zircon-type holmium orthovanadate, (100)-oriented surface, t_film = 3.6 Å | PBEsol | total magnetic moment per atom: 0.67 μ_B/atom